DFT results

Ga2GeTe (space group I-42d), gap: HSE06, wavelength: 589, thickness: 500; r2SCAN; computed E_P at the smallest direct gap: 11.64 eV
Cd4BeSe5 (space group I-4); r2SCAN; computed E_P at the smallest direct gap: 10.53 eV
GdScO3 (space group Pnma); r2SCAN; computed E_P at the smallest direct gap: 0.22 eV
BaTa2V2O11 (space group R-3m); r2SCAN; computed E_P at the smallest direct gap: 0.07 eV
Ca2Hf7O16 (space group R-3), gap: HSE06, wavelength: 589, thickness: 500; r2SCAN; computed E_P at the smallest direct gap: 0.00 eV
GeTe (space group Pnma), gap: HSE06, wavelength: 589, thickness: 500; r2SCAN+D4; computed E_P at the smallest direct gap: 0.04 eV
trigonal Bi2Ge2Te5, gap: HSE06, wavelength: 193, thickness: 500; r2SCAN+D4; computed E_P at the smallest direct gap: 7.18 eV
CsO3 (space group P2_1/c); r2SCAN+U; computed E_P at the smallest direct gap: 0.00 eV; computed optical absorption edge minus bandgap: 0.11 eV; Δn at 589 nm: 0.559; index of refraction at 589 nm: 1.81
ScO2 (space group C2/m); r2SCAN; computed E_P at the smallest direct gap: 0.05 eV
ordered Mg0.75Zn0.25Te (space group I-42m); r2SCAN+rVV10; computed E_P at the smallest direct gap: 11.84 eV
Fe2SiO4 spinel; r2SCAN+U; computed E_P at the smallest direct gap: 0.00 eV; computed optical absorption edge minus bandgap: 0.10 eV; Δn at 589 nm: 0.043; index of refraction at 589 nm: 2.03 [measured: Fe2SiO4 (fayalite, Pnma): size of the birefringence = 0.052, refractive index = 1.86 (at 589 nm, single value)]
CaSnO3 (space group Pnma); r2SCAN; computed E_P at the smallest direct gap: 0.00 eV
Ga2Te3 (space group Cc); r2SCAN; computed E_P at the smallest direct gap: 0.18 eV
Cs2LiNbTe4 (space group Fddd); r2SCAN+rVV10; computed E_P at the smallest direct gap: 0.16 eV
AlVO3 (space group R-3); r2SCAN+U; computed E_P at the smallest direct gap: 0.01 eV; computed optical absorption edge minus bandgap: 0.11 eV; Δn at 589 nm: 0.272; index of refraction at 589 nm: 2.20
o-Zr3N4; r2SCAN; computed E_P at the smallest direct gap: 0.00 eV
Sr2TmTaO6 (space group Imm2), gap: G0W0, wavelength: 193, thickness: 500; r2SCAN (remark: 4f levels left out); computed E_P at the smallest direct gap: 0.01 eV
Rb4V2O7 (space group C2/m); r2SCAN+U; computed E_P at the smallest direct gap: 0.45 eV; computed optical absorption edge minus bandgap: 0.04 eV; Δn at 589 nm: 0.120; index of refraction at 589 nm: 1.89
SrGe2O5 (space group Pbam); r2SCAN; computed E_P at the smallest direct gap: 0.00 eV
calcite-type AlBO3; r2SCAN; computed E_P at the smallest direct gap: 0.21 eV
Ca3Al2O6 (space group R-3m); r2SCAN+rVV10; computed E_P at the smallest direct gap: 0.00 eV
stannite Cu2ZnSiTe4, gap: G0W0, wavelength: 248, thickness: 500; r2SCAN; computed E_P at the smallest direct gap: 2.98 eV
LuZn3As3 (space group P6_3/mmc), gap: HSE06, wavelength: 589, thickness: 500; r2SCAN; computed E_P at the smallest direct gap: 0.29 eV
CdAs2 (space group I4_122); r2SCAN+D4; computed E_P at the smallest direct gap: 3.21 eV
Ag2BeSiS4 (space group I-4), gap: G0W0, wavelength: 248, thickness: 500; r2SCAN+rVV10; computed E_P at the smallest direct gap: 1.96 eV
Zn2Fe7O12 (space group I4_1/amd); r2SCAN+U; computed E_P at the smallest direct gap: 0.07 eV; computed optical absorption edge minus bandgap: 2.01 eV; Δn at 589 nm: 0.001; index of refraction at 589 nm: 2.50
Ba2Mg3H10 (space group C2/m); r2SCAN; computed E_P at the smallest direct gap: 0.71 eV
Y2Te4O11 (space group C2/c), gap: HSE06, wavelength: 589, thickness: 500; r2SCAN; computed E_P at the smallest direct gap: 0.31 eV
ZnGaPS (space group R3m); r2SCAN; computed E_P at the smallest direct gap: 2.81 eV
In5Se5Br (space group Pmn21); r2SCAN; computed E_P at the smallest direct gap: 0.32 eV
GePN3 (space group Cc); r2SCAN; computed E_P at the smallest direct gap: 1.45 eV
pseudowollastonite-type SrGeO3 (space group C2/c); r2SCAN; computed E_P at the smallest direct gap: 0.01 eV